Calculated properties

According to r²SCAN, an O atom (bonded to 1 Ga and 2 Zn; 2.76 Å from the defect) at an O vacancy (charge +2; the missing O was bonded to 2 In and 1 Zn; nearest metals In at 1.7 Å, In at 2.4 Å, Zn at 2.8 Å, Ga at 3.1 Å and Zn at 3.5 Å) in a-In–Ga–Zn–O with cation ratio In:Ga:Zn = 2:1:2 (remark: such values missed their lab check; a learned potential made the glass) has a ¹⁷O quadrupole coupling C_Q (eQV_zz/h) of 4.41 MHz and a quadrupole asymmetry parameter η of 0.31.
At the DD-RSH-CAM level, Er replacing Al (Er_Al) in GaAl7N8 (gallium aluminum nitride) (space group Cm, #8) (ordered-alloy cell, site 2a, N coordination number 4, mean interatomic distance to these N atoms 1.90 Å) (remark: a further charge may be stable) shows a highest stable charge state of 1 e and a lowest stable charge state of 0.00 e.
According to r²SCAN, GaSb (space group F-43m) (in uniaxial strain normal to (100), lateral lattice held) has a Ga-Sb bond length (most elongated bond of this type) under a tensile strain of 33% of 2.978 Å, a Ga-Sb bond length (most elongated bond of this type) under a tensile strain of 36% of 3.009 Å, a Ga-Sb bond length (most elongated bond of this type) under a tensile strain of 39% of 3.041 Å and a Ga-Sb bond length (most elongated bond of this type) under a tensile strain of 42% of 3.074 Å.
According to CCSD(T) with measured sublimation enthalpies, the gas-to-solid reaction forming one W(s) from WF6(g) and 3/2 CH3OH(g), with 3/2 CO(g) and 6 HF(g) as by-products has a ΔH_298K for the reaction of 3.17 eV.
At the r2SCAN+rVV10 + harmonic transition-state theory level, a non-defective O atom near the interface of amorphous Al2O3 on SnO(001) (3.8 Å into the amorphous Al2O3 from interface 1, total charge +1, reaction: O-H → H on another O, sought towards the channel's middle) (remark: one path at one site in one model; only H's modes are counted; no tunnelling; not checked against measurements) shows a forward-rate isotope ratio, H over D, at T = 125 °C of 3.0, a forward-rate isotope ratio, H over D, at T = 400 °C of 2.1, a reverse-rate isotope ratio, H over D, at T = 125 °C of 2.9 and a reverse-rate isotope ratio, H over D, at T = 400 °C of 2.1.
At the DD-r2SCAN level, the vacancy–Sn complex (V_O–Sn_Ga) in monoclinic Ga2O3 (mean bond lengths 1.84 Å to the 4 O neighbours of the Ga site and 1.91 Å to the 3 Ga neighbours of the O site, net magnetization 1 μB at charge +2 and 0 μB at charge +1, metastable configuration of charge +2) (remark: one charge is never the lowest (negative U); the pair isn't bound at some charges; the host also self-traps holes; such barriers missed their lab check, and real ones can be far lower) shows a classical hole capture barrier at charge +1 from the configuration coordinate diagram of 0.21 eV and a Marcus barrier for hole capture in charge state +1 of 0.14 eV.
According to RPBE ΔSCF on r2SCAN+rVV10 geometries, a C atom (bonded to 3 H and Si; one of 2 alike) of intact adsorbed SiMe2(NMe2)2 on bare Ta(110) surface (0.81 nm⁻² coverage) (remark: its lab check passed, but had no case like this; at best metastable, as a reacted form is lower) has a C 1s core-level binding energy relative to EF (calibrated against one experimental peak) of 284.67 eV.
At the harmonic transition-state theory on RPBE//rev-vdW-DF2 level, the reaction (CH3)2NNH2* → N(CH3)2* + NH2* on Mo(110) precovered with 1.7 PhEt per nm² (1.75 nm² cell, PhEt: ethylbenzene) (remark: the search may have missed a lower arrangement of the layer; any barrier to entering the layer is left out; may be too fast, as any rise to the separated fragments isn't counted) shows a log10 of the reactive sticking coefficient at 300 °C, neglecting site blocking by the layer of -9.7.
At the binary-encounter-Bethe (BEB) theory on G0W0 levels//ωB97X-D3(BJ) level, gaseous BMe3(SMe2) (name: (dimethyl sulfide)trimethylboron) (remark: not checked against measurements) shows a Maxwellian electron-impact ionization rate coefficient at Te = 2 eV of 5.5e-16 m³/s, a Maxwellian electron-impact ionization rate coefficient at Te = 3 eV of 4.7e-15 m³/s, a Maxwellian electron-impact ionization rate coefficient at Te = 5 eV of 3.1e-14 m³/s and a Maxwellian electron-impact ionization rate coefficient at Te = 10 eV of 1.6e-13 m³/s.
According to HSEsol, the Zn–Sb complex (Zn_Sn–Sb_Sn) in rutile SnO2 (space group P42/mnm, #136) (minimum-energy configuration at every charge state) (remark: not checked against measurements) has an E(+/0) - E_VBM of 0.41 eV, a shift per unit pressure of the (+1/0) defect level measured from the valence band edge, ET − EV of -3 meV/GPa and a d[EC − ε(+1/0)]/dP of 56 meV/GPa.
At the harmonic transition-state theory on RPBE//rev-vdW-DF2 level, the reaction SiH3Cl* → SiH2Cl* + H* on Si-terminated tetragonal WSi2(112) precovered with 12.9 O per nm² (1.24 nm² cell) (remark: the surface itself rearranges; may include a further rebuilding of the surface) shows a log₁₀(k_−1/s⁻¹), reverse step, per site with θ = 1 for each reacting adsorbate, T = 300 °C of 0.2 and a log10 of the reactive sticking coefficient at 300 °C, neglecting site blocking by the layer of -18.2.
At the PBE0-D3(BJ)//ωB97X-D3(BJ) level, the gas-phase abstraction Co(tmeda)Cl2 + CH3 → Co(CH3N(CH2)CH2CH2N(CH3)CH3)Cl2 + CH4 (tmeda: tetramethylethylenediamine) (remark: the same calculation in ωB97M-V missed its lab check on transition metals' reaction enthalpies; spin-contaminated) shows a 298 K reaction enthalpy of -78.5 kJ/mol.
According to r2SCAN+rVV10 on rev-vdW-DF2 geometries, an ordered monolayer of the aminosilane C16H34F3NSi (O-H* + R-SiMe2(NMe2) → O-SiMe2R* + HNMe2, R = 12,12,12-trifluorododecyl) on hydroxyl-terminated α-Al2O3(0001) (bridging OH, 15.3 nm⁻²) (2-molecule cell, 3.41 molecules/nm²) (remark: this kind of calculation missed its lab check; such changes were mostly too negative) has a vacuum level shift ΔE_vac on coating, excluding band bending of 2.22 eV.
According to binary-encounter-Bethe (BEB) theory on G0W0 levels//ωB97X-D3(BJ), gaseous SO2Br (name: bromodioxosulfur) (remark: this method missed its lab check) has a maximum total electron-impact ionization cross section of 9.54 Å².
At the rev-vdW-DF2 level, an ordered monolayer of the sulfonic acid C6H6O3S (R-SO3H → RSO3* + H*, R = phenyl, H* on a surface anion) on bare wurtzite ZnO(10-10) (2-molecule cell, 3.98 molecules/nm²) (remark: this kind of calculation missed its lab check; such tilts were far too large) shows a mean polar angle of the tail axes w.r.t. the surface normal of 32.5 degrees.
At the detailed balance with unit sticking on RPBE//rev-vdW-DF2 level, Ir(100) with adsorbed CHCOH (remark: the same calculation in rev-vdW-DF2 missed its lab check on binding energies) shows a log10(k_des/s⁻¹) at 200 °C of -18.2, a log10(k_des/s⁻¹) at 300 °C of -11.8 and a log10(k_des/s⁻¹) at 400 °C of -7.4.
At the PBEsol on HSE06 geometries level, Cd replacing Ga (Cd_Ga) in GaN (gallium nitride) (charge 0, spin 1/2, about Cs symmetry, nucleus: Ga with 4 N at 1.93 to 1.94 Å, 1.94 Å from the atom with the most spin, mean of 2 alike) (remark: the isotropic part lacks core polarization) shows a gallium-69 contact hyperfine constant of -46.1 MHz and an axial hyperfine coupling constant b of ⁶⁹Ga (with A∥ = a + 2b) of 1.88 MHz.
At the r2SCAN-D4//ωB97X-D3(BJ) level, gaseous Co2(CO)8 (name: dicobalt octacarbonyl) (remark: not checked against measurements) shows a vertical detachment energy of the anion of 2.86 eV.
At the rev-vdW-DF2 level, nitrogen outdiffusion at the ruthenium (10-11) surface (initial state: most stable site 2.15–4.3 Å deep, final state: most stable subsurface site down to 2.15 Å, moving atom: the most weakly adsorbed of 7 N per cell (10.6 nm⁻²), others remain adsorbed) (remark: not checked against measurements) shows an overall activation barrier Ea (not ZPE-corrected) of 0.73 eV, a ZPE(TS) − ZPE(IS) of 0 eV and a pre-exp. factor (300 °C) of 5.8e+12 s⁻¹.
According to transition-state theory with Eckart tunneling on r2SCAN-D4//ωB97X-D3(BJ), the gas-phase reaction Ga(CH3)2F + HF → Ga(CH3)F2 + CH4 (remark: the same calculation in ωB97M-V missed its lab check on rates) has a log10 of the high-pressure-limit rate constant (cm³ molecule⁻¹ s⁻¹) at 100 °C of -14.5, a log10 of the high-pressure-limit rate constant (cm³ molecule⁻¹ s⁻¹) at 200 °C of -14.2, a log10 of the high-pressure-limit rate constant (cm³ molecule⁻¹ s⁻¹) at 300 °C of -14.0 and a log10 of the high-pressure-limit rate constant (cm³ molecule⁻¹ s⁻¹) at 400 °C of -13.8.
At the transition-state theory on rev-vdW-DF2//r2SCAN+rVV10 level, the etch step (*O)3Si(OH) + HF(g) + NH3(g) → (*O)2SiF(OH) + *OH + NH3(g) (HF breaking the Si-O back bond, with NH3 as the proton's relay) on amorphous SiO2 surface bearing 1.4 free OH groups per square nanometer (at the Si atom initially coordinated to four O atoms at 1.62, 1.64, 1.64 and 1.66 Å, breaking the 1.66 Å bond, 1.45 nm² supercell) (remark: r2SCAN+rVV10 missed its lab check on barriers; a higher saddle may lie on the way; one patch of a glass that a learned potential made; one site of one small amorphous model; the barrier may be largely the molecule's release from another site; the saddle may be that of another motion; the surface is metastable, as it has a lower form) shows a common logarithm of the rate coefficient in s⁻¹ for crossing the barrier from the adsorbed state at 25 °C of -4.0, a common logarithm of the rate coefficient in s⁻¹ for crossing the barrier from the adsorbed state at 250 °C of 3.4 and a common logarithm of the rate coefficient in s⁻¹ for crossing the barrier from the adsorbed state at 600 °C of 7.4.
At the HSE level, tetragonal ZrO2:Ge,Ce (P42/nmc, 6.25% Ge and 6.25% Ce relative to all cations) (no applied stress, one SQS realization with cell contents Zr28Ge2Ce2O64) (remark: not checked against measurements) shows a min(apc, bpc, cpc) of 5.095 Å, a middle pseudocubic lattice parameter of 5.127 Å and a largest pseudocubic lattice parameter of 5.129 Å.
According to transition-state theory with Eckart tunneling on PW6B95-D3(BJ)//ωB97X-D3(BJ), the gas-phase ligand exchange Nb(CH3)3Cl2 + SiH3N(CH3)2 → Nb(N(CH3)2)(CH3)2Cl2 + SiH3CH3 (remark: not checked against measurements) has a log10 of the high-pressure-limit rate constant (cm³ molecule⁻¹ s⁻¹) at 100 °C of -27.9, a log10 of the high-pressure-limit rate constant (cm³ molecule⁻¹ s⁻¹) at 200 °C of -25.6, a log10 of the high-pressure-limit rate constant (cm³ molecule⁻¹ s⁻¹) at 300 °C of -24.1 and a log10 of the high-pressure-limit rate constant (cm³ molecule⁻¹ s⁻¹) at 400 °C of -23.0.
At the r2SCAN+rVV10 level, the etch step (*N)3SiF + FNO(g) → (*N)2SiF2 + *N(NO) (FNO breaking the Si-N back bond) on amorphous Si3N4 terminated with 4.3 F atoms and 4.3 NH groups per nm² (site: Si, initial bonds: F 1.58 Å, N 1.73 Å, N 1.77 Å, N 1.80 Å, bond broken: 1.77 Å, cell area: 1.16 nm²) (remark: its edge-sharing tetrahedra may be unusually reactive; one patch of a glass that a learned potential made; one site of one small amorphous model; the surface is metastable, as it has a lower form) shows a new Si-F bond length in the product of 1.57 Å and a length of the new N-N bond in the product of 1.36 Å.